A freestanding [100]-oriented nanowire, 2.53 nm in diameter, of ScAl3 (Pm-3m, #221) (modeled as a periodic Al90Sc30 cell of 120 atoms) was studied in r2SCAN, where its fraction of bulk bonds broken in the ideal cut (bond cutoff 3.47 Å) equals 11 % and its fraction of undercoordinated atoms in the ideal bulk-cut structure equals 37 %. A freestanding [111]-oriented nanowire, 1.52 nm in diameter, of Ir (Fm-3m, #225) (85 atoms per period) was studied in r2SCAN, where its fraction of bulk bonds broken in the ideal cut (bond cutoff 3.27 Å) equals 18 % and its fraction of undercoordinated atoms in the ideal bulk-cut structure equals 56 %.